| Formula | Symmetry | Case | Theory | Remark | Result |
|---|---|---|---|---|---|
| amorphous Y2O3 | - | reaction Y-O + HF → Y-F + H-O of one molecule with one Y-O bond, at one 3.91 Å bond picked for a low transition state, with the attacked Y bonded to 5 O, and the leaving O to 3 Y at angles of 81°, 89° and 136° to the bond | r2SCAN on r2SCAN+rVV10 geometries | the same calculation in r2SCAN+rVV10 missed its lab check on reaction energies; a learned potential made the glass; other bonds change too; the search is unsure in glasses with a metal; the molecule falls apart with no barrier; the attacked bond doesn't fully break; counted from a lower form of the glass | reaction energy ΔE referenced to the isolated molecule and the bare glass, negative if favorable -1.85 eV |
| 4H-carborundum | - | P<sub>Si</sub>-C<sub>i</sub> pair, 4H polytype, charge +1, spin 1, on the hexagonal site of Si, about Cs symmetry, nucleus: Si with 4 C at 1.79 to 1.88 Å, 1.79 Å from the atom with the most spin, mean of 2 alike | HSE06 | the isotropic part lacks core polarization | eigenvalue of A(²⁹Si) closest to zero -26.9 MHz; intermediate-magnitude principal value of the ²⁹Si hyperfine tensor -27.4 MHz; largest-magnitude principal component of A(²⁹Si) -40.2 MHz |
| m-hafnium(IV) oxide | - | Ni<sub>Hf</sub>, charge +1, spin 1/2, about C1 symmetry, nucleus: Hf with 7 O at 2.03 to 2.40 Å, 2.4 Å from the atom with the most spin | r2SCAN on HSE06 geometries | a lower, rearranged state exists; the ground state is unsure | integrated spin magnetization in the atom's Voronoi volume -0.009 electrons |
| 2H-WSe2 | P63/mmc | In on W's site | r2SCAN+rVV10 | this charge state isn't settled | net atomic charge of In from Bader analysis, defect charge state -1 1.20 e |